{"formula": "La4AgCu3O4Se4", "sg": "P-42m", "case": "(110) surface", "xc": "r2SCAN meta-GGA", "surface energy σ [J/m2]": 1.13}